Calculated properties

Hf2Zr2Nb3N7 (C2/m) by r2SCAN => DOS near EF (about ±0.4 eV) 0.349 states/eV per atom
Mo2NiPd11Zn2 (I4/mmm, No. 139) by r2SCAN => DOS near EF (about ±0.4 eV) 0.580 states/eV per atom, excess enthalpy over a mechanical mixture of P4/mmm MoPd6Zn and P4/mmm MoNi6Zn -1.914 meV per atom
beta-WB (Cmcm, No. 63), vanadium-on-W substitution, 1 in 14 by HSE06 => DOS near EF (about ±0.4 eV) 0.307 states/eV per atom
BaIrZnIn (R3m) by PBEsol => DOS near EF (about ±0.4 eV) 0.582 states/eV per atom
ordered Zr0.5Ti0.5SeTe (P3m1, No. 156) by r2SCAN-L => DOS near EF (about ±0.4 eV) 0.383 states/eV per atom
Co3Cu4Al7 (P4/mmm, No. 123) by r2SCAN => DOS near EF (about ±0.4 eV) 0.226 states/eV per atom, spin polarization near EF 22.32 %, highest spin magnetic moment among all atomic sites 0.864 μ_B
MnAl6 (Cmcm), Ni substituting for Mn, 1 in 4 by PBEsol (remark: doubtful: the average over energy may be far from the value at the Fermi level itself, and can even change the other way) => DOS near EF (about ±0.4 eV) 0.330 states/eV per atom
ordered HfSe1.4Te0.6 (P3m1, No. 156) by rev-vdW-DF2 => DOS near EF (about ±0.4 eV) 0.203 states/eV per atom
YbZn2As2 (P-3m1), neutral Yb vacancy, 30-atom cell by rSCAN (remark: doubtful) => DOS near EF (about ±0.4 eV) 0.239 states/eV per atom
TaSi2 (P3112, No. 151), Sn_Si, 1 in 18 by PBEsol => DOS near EF (about ±0.4 eV) 0.311 states/eV per atom
BaIn2Sb (P4mm, No. 99) by HSEsol => DOS near EF (about ±0.4 eV) 0.230 states/eV per atom
Sc2AuAg3 (P4mm, No. 99), W_Sc (next to 9 Ag and 1 Au), 1 in 8 by optB88-vdW => DOS near EF (about ±0.4 eV) 0.421 states/eV per atom
Ca4YSe5 (I4/m, No. 87), P_Se (next to 4 Ca and 2 Y), 1 in 15 by vdW-DF-C09 => DOS near EF (about ±0.4 eV) 0.204 states/eV per atom
ordered NbSnTe1.5S1.5Se (Cm, No. 8) by MVS => DOS near EF (about ±0.4 eV) 0.384 states/eV per atom
Mo2V2S7Se (P1), Ta substituting for Mo (next to 5 S and 1 Se), 1 in 4 by r2SCAN+D3(BJ) => DOS near EF (about ±0.4 eV) 0.392 states/eV per atom, spin polarization near EF -23.43 %, total spin moment ms of the cell 3.578 μ_B, highest spin magnetic moment among all atomic sites 0.923 μ_B
CaNbSi2O7 (C2, No. 5), v_Si⁰, 33-atom cell by HSE06 => DOS near EF (about ±0.4 eV) 0.145 states/eV per atom
Ti4AgC3 (P63/mmc, No. 194), Au_Ag, 16.7% Au by PBEsol => DOS near EF (about ±0.4 eV) 0.457 states/eV per atom
YFeC (P42/mmc, No. 131) by LDA => DOS near EF (about ±0.4 eV) 0.808 states/eV per atom, spin polarization near EF -42.03 %, highest spin magnetic moment among all atomic sites 1.451 μ_B
Au4In5Sn3 (Fmm2, No. 42), v_In⁰ (site 1 of 3), 24-atom cell by HSE06 => DOS near EF (about ±0.4 eV) 0.315 states/eV per atom
Hf2MnPd9 (P4/mmm, No. 123), v_Pd⁰ (site 2 of 4), 24-atom cell by HSE06 => DOS near EF (about ±0.4 eV) 0.227 states/eV per atom, spin polarization near EF 0.37 %, total spin moment ms of the cell 9.219 μ_B, highest spin magnetic moment among all atomic sites 4.547 μ_B
NbW2MoS8 (Imm2, No. 44), Mo_W⁰, 24-atom cell by r2SCAN+D3(BJ) => DOS near EF (about ±0.4 eV) 0.273 states/eV per atom
Hf2Zr2NbS10 (P-3m1, No. 164) by r2SCAN+D3(BJ) => DOS near EF (about ±0.4 eV) 0.190 states/eV per atom
NbW3S3Se5 (Cm, No. 8) by rVV10 => DOS near EF (about ±0.4 eV) 0.332 states/eV per atom
Ca2Pd9Bi (P4/mmm, No. 123) by r2SCAN+SOC => DOS near EF (about ±0.4 eV) 0.611 states/eV per atom
SrCuMnTe3 (P21/m, No. 11) by PBEsol+SOC => DOS near EF (about ±0.4 eV) 0.467 states/eV per atom, highest spin magnetic moment among all atomic sites 3.953 μ_B, maximum absolute local orbital moment 0.053 μ_B
Fe4InAl3 (Pmmm) by PBEsol => DOS near EF (about ±0.4 eV) 1.160 states/eV per atom, spin polarization near EF -60.63 %, highest spin magnetic moment among all atomic sites 0.809 μ_B
orthorhombic CoSe2, Mg_Co, 1 in 8 by r2SCAN => DOS near EF (about ±0.4 eV) 0.676 states/eV per atom
ordered ZrCuGe0.5Si0.5Sb (P-4m2, No. 115) by r2SCAN+D3(BJ) => DOS near EF (about ±0.4 eV) 0.222 states/eV per atom
BaMn2As2O (P4/mmm), neutral As vacancy, 24-atom cell by HSE06 => DOS near EF (about ±0.4 eV) 0.261 states/eV per atom, total spin moment ms of the cell 0.001 μ_B, highest spin magnetic moment among all atomic sites 3.957 μ_B
Pt2Cu (P3m1, No. 156), Pt_Cu⁰ (next to 3 Cu and 9 Pt), 36-atom cell by r2SCAN+SOC => DOS near EF (about ±0.4 eV) 0.802 states/eV per atom
Pd8Au2Te (C2/m, No. 12) by MGGAC => DOS near EF (about ±0.4 eV) 0.764 states/eV per atom
AgBrCl, v_Br⁰ in a sheet, 36-atom cell by HSE06 (remark: doubtful: the run may have ended in a false, metastable or unconverged electronic or spin state) => DOS near EF (about ±0.4 eV) 0.628 states/eV per atom